| compound | case | theory | remark | spin–orbit coupling (SOC) correction to the optical mass for rigid-band filling of the pure host to the same electron density [%] |
|---|---|---|---|---|
| InAlP₂, P-4m2 phase, with 6.25% of P replaced by Te (1.4 × 10^21 cm^-3) | ordered alloy, periodic array of neutral dopants, at the undoped r2SCAN lattice | r²SCAN | the same calculation in HSE06 missed its lab check | 1 |